DFT results

Q: What does r²SCAN give for InP (F-43m) (in shear on (110) along [001], other stresses relaxed)?
A: The shortest In–P bond length at peak stress among bonds present in the unstrained crystal is 2.52 Å and the maximum In–P bond length at peak stress (bonds as defined in the unstrained crystal) is 2.72 Å.